When niobium replacing titanium paired with yttrium replacing titanium (NbTi–YTi) in anatase TiO2 is calculated with HSE (remark: the host may rearrange around Nb_Ti–Y_Ti(+2); shallow levels aren't counted), the max. stable charge state is 2 e.
When a vacancy on the zirconium sublattice paired with an interstitial hydrogen atom (V_Zr–H_i) in baddeleyite (ZrO2) is calculated with HSE (remark: the host may rearrange around v_Zr–H_i(+1); shallow levels aren't counted), the max. stable charge state is 1 e.
When Si on Sc's site in cubic Sc2O3 [Ia-3] is calculated with HSE (remark: shallow levels aren't counted), the max. stable charge state is 1 e and the lowest charge at which the defect is stable is -1 e.
When chlorine replacing sulfur paired with nitrogen replacing sulfur (ClS–NS) in molybdenite (MoS2) [P63/mmc] is calculated with HSE (remark: shallow levels aren't counted), the max. stable charge state is 0 e and the lowest charge at which the defect is stable is -1 e.